Formula; Symmetry; Functional; Formation energy [eV/atom]
hexagonal NbAl5; P-62c; DFT (r2SCAN); -0.23
LiIn3GaP3TeS; P2; r2SCAN+rVV10; -0.60
tetragonal CuCdZnAlTe4; I-4; DFT (r2SCAN); -0.49
triclinic V11SiO24; P-1; r2SCAN+U; -2.49